First-principles data

| compound | symmetry | system | method | remark | result |
|---|---|---|---|---|---|
| RhCu7 | Fm-3m | +2% biaxial strain parallel to (001) | HSE | - | N(E) within ~0.2 eV of EF 0.310 states/eV per atom; energy difference ΔE with respect to the unstrained lattice 2.820 meV atom⁻¹; average of the two in-plane principal stresses (tension taken as positive) 1.915 GPa |
| 3R-copper indium oxide | - | shear strain of +2.25% between the [0001] and [11-20] directions | r²SCAN | - | energy difference ΔE with respect to the unstrained lattice 0.408 meV atom⁻¹; shear component of the stress tensor 0.426 GPa |
| Ni3Co4Ga | P4/mmm | - | PET-OMat-S (machine-learned potential) | - | incompressibility 176 GPa |
| SrPbZn2O2S2 | P3m1 | - | vdW-DF-cx | - | calculated smallest direct gap 2.372 eV |
| Co5AgCu | I4mm | - | HSE | doubtful: it includes the strain energy of another functional's geometry | formation energy 0.1 eV per atom |
| Sr8RuPtO12 | R-3 | - | r²SCAN | - | average volume per atom 15 Å³ per atom |
| BaMn2O8 | P-3m1 | - | HLE17 | - | effective mass of electrons 2.33 m_0 |
| PrAgAl3 | I4mm | -0.75% biaxial strain in the (100) plane | BEEF-vdW | - | N(E) within ~0.2 eV of EF 1.073 states/eV per atom; near-EF spin polarization 68.17 %; largest local magnetic moment (spin contribution) 2.090 μB |